We ran SevenNet-l3i5 (machine-learned potential) on LaYZn2Ga2 (P-3m1) and found that its bulk modulus K is 67 GPa.
We ran GGA-PBEsol on tetragonal InPt3 (I4/mmm) (uniaxial ε_[110] = +2.4%, ε⊥ = 0) and found that its electronic DOS in a window of about ±0.2 eV centered on the Fermi energy is 0.905 states/eV per atom, its average vF is 3.275 10⁵ m/s, its energy difference ΔE with respect to the unstrained lattice is 7.961 meV/atom and its uniaxial stress σ (positive in tension) is 6.292 GPa.